First-principles data

amorphous InGaZnO4 with 6.9 OH per nm², band of the antisymmetric deformation of SiH3 bonded to O (one mode per cell) at the reacting site before the step O-H* + O-SiH3* → (O)2SiH2* + H2 (earlier: SiH3(NiPr2) binds at O-H and loses NiPr2 as HNiPr2), 1.2 nm² cell by DFT-PBEsol (remark: such values missed their lab check in r2SCAN+rVV10; one small patch, and a learned potential made the glass) -> vibrational frequency in the harmonic approximation 880 cm^-1